DFT results

With DFT-r2SCAN, we obtain for tetragonal CaCo2B2N in I4/mmm a mean Bader charge on calcium atoms of 1.43 e, a mean Bader charge on cobalt atoms of -0.04 e, a mean Bader charge on boron atoms of 0.44 e and a mean Bader charge on nitrogen atoms of -2.24 e.